With HSE06 on r²SCAN geometries, we obtain for the perfect screw dislocation in GaP (F-43m) (Burgers vector 1/2⟨110⟩, line along ⟨110⟩, lowest core structure found, dipole array with cores 19 Å apart) (remark: this method missed its lab check) a highest occupied electronic state referenced to the bulk valence band edge (bulk Eg = 2.23 eV) of 0.16 eV.